Computed values

rev-vdW-DF2 gives SiICH₃ adsorbed on the Si-terminated HfSi(210) surface (b < c < a) a shortest bond from adsorbate Si to surface Si of 2.44 Å, a minimum bond length from adsorbed-species silicon to surface hafnium of 2.60 Å, a minimum bond length from adsorbed-species iodine to surface hafnium of 2.92 Å, an adsorbate C–H bond length of 1.10 Å, an adsorbate C–Si bond length of 1.90 Å and an adsorbate Si–I bond length of 2.76 Å.
rev-vdW-DF2 predicts that SiH₂CH₃ on Ni/Si-terminated NiSi(111) with 8.6 preadsorbed CO per nm² (1.16 nm² surface supercell) (remark: the surface itself rearranges; the layer rearranges into a higher form than its reference, and a lower one may exist) has a shortest bond from adsorbate Si to surface Si of 2.39 Å, an adsorbate C–H bond length of 1.10 Å, an adsorbate C–Si bond length of 1.87 Å and a d_max(Si-H) within the adsorbate of 1.50 Å.
rev-vdW-DF2 predicts that SiICH₃ adsorbed on Si-terminated ZrSi₂(021) (axes c < a < b) has a shortest bond from adsorbate Si to surface Si of 2.41 Å, a minimum bond length from adsorbed-species silicon to surface zirconium of 3.29 Å, an adsorbate C–H bond length of 1.10 Å, an adsorbate C–Si bond length of 1.89 Å and an adsorbate Si–I bond length of 2.56 Å.